First-principles data

r²SCAN ΔSCF on r²SCAN+rVV10 geometries predicts that a C atom (bonded to 3 H and C; one of 2 alike) of intact adsorbed 3-hexyne on clean TiN(100) surface (0.86 nm⁻² coverage) (remark: not checked against measurements; a bond of the surface opens; the hole is probably overscreened in this small cell) has a core-level C 1s binding-energy shift (relative to C bonded to 3 H and C in gaseous hexyne, after adding the adsorbate-free surface's work function) of -2.13 eV and a final-state (screening) part of the C 1s shift (relative to C bonded to 3 H and C in gaseous hexyne, after adding the adsorbate-free surface's work function) of -1.92 eV.
RPBE ΔSCF on r²SCAN+rVV10 geometries gives a C atom (in C4H10AlO; bonded to H, O and 2 C) of reacted AlMe2(OiPr) (split into C4H10AlO (on Mo and O) and CH3 (on Mo)) on Mo(110) with one threefold-site O atom per two top-layer Mo atoms (2×1 periodicity) (0.89 nm⁻² coverage) (remark: not checked against measurements; other products may be lower) a core-level C 1s binding-energy shift (relative to C bonded to H, O and 2 C in gaseous AlMe2(OiPr), after adding the adsorbate-free surface's work function) of -0.48 eV.
PBEsol ΔSCF on r²SCAN+rVV10 geometries gives a C atom (bonded to H, 2 C and Ru; C-C 1.42 to 1.51 Å, C-Ru 2.21 Å; one of 3 alike) of intact adsorbed (benzene)(1,3-cyclohexadiene)ruthenium on Ru(0001) surface with a 1/4 ML p(2×2) oxygen adlayer in hcp hollow sites (0.99 nm⁻² coverage) (remark: not checked against measurements; the hole is probably overscreened in this small cell) a core-level C 1s binding-energy shift (relative to C bonded to H, 2 C and Ru in gaseous Ru(C6H6)(chd), 1.43, 1.52 and 2.16 Å from its heavy neighbours, after adding the adsorbate-free surface's work function) of 0.01 eV.
RPBE ΔSCF on r²SCAN+rVV10 geometries gives a C atom (bonded to 3 H and N) of intact adsorbed MeNH2 on clean RuAl(110) surface (1.00 nm⁻² coverage) (remark: not checked against measurements) a core-level C 1s binding-energy shift (relative to C bonded to 3 H and N in gaseous MeNH2, after adding the adsorbate-free surface's work function) of -1.01 eV.
PBEsol ΔSCF on r²SCAN+rVV10 geometries gives a C atom (bonded to 3 H and N; one of 4 alike) of intact adsorbed W(NtBu)2(NMe2)2 on clean α-Al2O3(0001) surface (0.73 nm⁻² coverage) (remark: not checked against measurements) a core-level C 1s binding-energy shift (relative to C bonded to 3 H and N in gaseous W(NtBu)2(NMe2)2) of -0.05 eV.
PBEsol ΔSCF on r²SCAN+rVV10 geometries gives a C atom (bonded to F and 2 C, and to Ga of the surface) of intact adsorbed hexafluorobutadiene on InGaZnO4 (amorphous, bare surface) (0.86 nm⁻² coverage) (remark: not checked against measurements; one small patch, and a learned potential made the glass; a bond of the surface opens) a core-level C 1s binding-energy shift (relative to C bonded to 2 C and F in gaseous C4F6) of -1.97 eV.
HSE06 ΔSCF on r²SCAN+rVV10 geometries predicts that a C atom (in C3H9Si; bonded to 3 H and Si; one of 3 alike) of reacted SiHMe3 (split into C3H9Si (on O) and H (on Zr)) on clean monoclinic ZrO2(-111) surface (0.75 nm⁻² coverage) (remark: not checked against measurements; other products may be lower) has a core-level C 1s binding-energy shift (relative to C bonded to 3 H and Si in gaseous SiHMe3) of -0.64 eV.
HSE06 ΔSCF on r²SCAN+rVV10 geometries predicts that a C atom (in C6H18N3Sn; bonded to 3 H and N; one of 6 alike) of reacted Sn(NMe2)4 (split into C6H18N3Sn (on Si) and C2H6N (on Si)) on bare Si(100) slab with p(2×2) dimer buckling (0.85 nm⁻² coverage) (remark: not checked against measurements; other products may be lower) has a C 1s XPS peak shift in binding energy, referenced to the C site bonded to 3 H and N in the gas-phase TDMASn precursor of -0.15 eV.
HSE06 ΔSCF on r²SCAN+rVV10 geometries gives a C atom (in C5H7O2; bonded to H and 2 C) of reacted acetylacetone (enol) (split into C5H7O2 (on Ga) and H (on O)) on bare β-Ga2O3(010) (coverage 0.73 per nm²) (remark: not checked against measurements; the surface is metastable, as it has a lower form; other products may be lower) a C 1s core-electron binding energy shift (ΔCEBE) from the C whose bonded neighbours are H and 2 C in gas-phase H(acac) of 0.51 eV.
PBEsol ΔSCF on r²SCAN+rVV10 geometries predicts that a C atom (in C6H17HfN2Se; bonded to 3 H and N; one of 2 alike) of the adsorbed product of the step O-Hf(NEtMe)3* + H2Se → O-Hf(NEtMe)2(SeH)* + HNEtMe (earlier: Hf(NEtMe)4 binds at O-H and loses NEtMe as HNEtMe) on α-cristobalite SiO2(101) with 4.9 single silanols per nm² (coverage 0.61 per nm²) (remark: not checked against measurements; the product may have lower forms) has a C 1s core-level shift relative to C bonded to 3 H and one N in gas-phase Hf(NEtMe)4 of -0.13 eV.
PBEsol ΔSCF on r²SCAN+rVV10 geometries gives a C atom (in C8H10O2Ru; bonded to 3 C and Ru; one of 2 alike) of the adsorbed product of the step Ru(dmbd)(CO)3 → Ru(dmbd)(CO)2* + CO* (dmbd = 2,3-dimethylbutadiene) on clean Al(111) surface (0.91 nm⁻² coverage) (remark: not checked against measurements; the product may have lower forms) a core-level C 1s binding-energy shift (relative to C bonded to 3 C and Ru in gaseous Ru(dmbd)(CO)3, after adding the adsorbate-free surface's work function) of -1.79 eV.
HSE06 ΔSCF on r²SCAN+rVV10 geometries gives a C atom (bonded to H and 2 C; one of 5 alike) of intact adsorbed aniline on bare monoclinic HfO2(-111) (coverage 0.76 per nm²) (remark: not checked against measurements) a core-level C 1s binding-energy shift (relative to C bonded to H and 2 C in gaseous aniline, 1.39 and 1.40 Å from its heavy neighbours) of 0.15 eV.
r²SCAN ΔSCF on r²SCAN+rVV10 geometries gives a C atom (bonded to O and Mo, and to O of the surface) of intact adsorbed Mo(CO)6 on p(2×2)-O/Ir(111) (0.25 ML, fcc hollow) (0.98 nm⁻² coverage) (remark: not checked against measurements; partly dissociated, with a bond stretched by over 18%; at best metastable, as a reacted form is lower; a bond of the surface opens) a C 1s core-level shift (work function of the adsorbate-free surface added) with respect to C bound to O and Mo in gaseous molybdenum hexacarbonyl of -0.84 eV, an initial-state part of the C 1s shift (relative to C bonded to O and Mo in gaseous hexacarbonylmolybdenum, after adding the adsorbate-free surface's work function) of 1.97 eV and a final-state (screening) part of the C 1s shift (relative to C bonded to O and Mo in gaseous hexacarbonylmolybdenum, after adding the adsorbate-free surface's work function) of -2.81 eV.
r²SCAN ΔSCF on HSE06 geometries gives a C atom (bonded to 4 Si at 1.88 to 1.90 Å; 6.4 Å into the 4H-SiC from the interface at the Si face (0001) of 4H-SiC) in a stack of atomistic model 2 of SiO2 on the basal planes of 4H-SiC (remark: atoms' shifts narrowly missed their lab check; one small model of the interface) a C 1s XPS peak shift toward higher binding energy from the average position inside the 4H-SiC of -0.01 eV.
r²SCAN ΔSCF gives a substitutional O dopant neighboring a substitutional O dopant in C (space group Fd-3m) (charge +2, atom: C with 3 C at 1.51 to 1.53 Å and 1 O at 1.53 Å, 1.5 Å from the defect) (remark: such values missed their lab check) a ΔE_B(C 1s) relative to the perfect crystal of 3.44 eV, an initial-state component of the carbon 1s XPS chemical shift, referenced to the defect-free host of 3.43 eV and a final-state contribution to the C 1s core-level shift relative to the perfect crystal of 0.01 eV.
PBEsol ΔSCF on r²SCAN+rVV10 geometries gives a C atom (in C2H5Al; bonded to 2 H, C and Al) of reacted AlEt3 (split into C2H5Al (on Co and Si) and 2 × C2H5 (on Si)) on CoSi2(111) without adsorbates, its outer trilayer consisting of one Co plane between two Si planes (0.91 nm⁻² coverage) (remark: not checked against measurements; other products may be lower) a core-level C 1s binding-energy shift (relative to C bonded to 2 H, C and Al in gaseous AlEt3, after adding the adsorbate-free surface's work function) of -0.92 eV.